DFT results

At the LAK on r²SCAN geometries level, a Ga atom (bonded to 4 O; 3.98 Å from the defect) at an O vacancy holding one H (charge -1; as H on metal; the missing O was bonded to 1 Ga and 2 Zn; nearest metals Ga at 1.8 Å, Zn at 2.3 Å, Zn at 2.7 Å, In at 3.1 Å and Ga at 3.8 Å) in low-density amorphous InGaZnO4 (4.75 g/cm³) (remark: such values missed their lab check; a learned potential made the glass; metals trap two of the electrons, and in HSE06 such forms are almost never as stable as charge +1) shows a quadrupole coupling C_Q of ⁷¹Ga of 35.4 MHz.